formula; case; theory; remark; result
gas-phase ligand exchange PtH2(CH3)Cp + AlH3 → PtH3Cp + AlH2(CH3); -; PBE0-D3(BJ)//ωB97X-D3(BJ); "not checked against measurements; one step's saddle wasn't found in DFT"; transition-state enthalpy at 298 K (relative to the separated reactants, singlet path, step 1 of 2) 18.7 kJ/mol
gas-phase ligand exchange Rh(C2H4)2(acac) + GeH4 → RhH(C2H4)2 + GeH3OC(CH3)(CHC(CH3)(O)); acac: acetylacetonate; PW6B95-D3(BJ)//ωB97X-D3(BJ); "not checked against measurements; a far lower saddle may exist"; transition-state enthalpy at 298 K (relative to the separated reactants, singlet path, step 2 of 2) 130.7 kJ/mol